Calculated properties

* cubic columbium in Im-3m, substitutional Cu on the Nb site at the 1/2⟨111⟩ screw dislocation, Burgers vector 1/2⟨111⟩, line along ⟨111⟩, one defect per 8.5 Å of line: DFT-PBEsol distance from Cu to its nearest atom (in the bulk) 2.80 Å, Löwdin charge of Cu (in the bulk) 0.63 e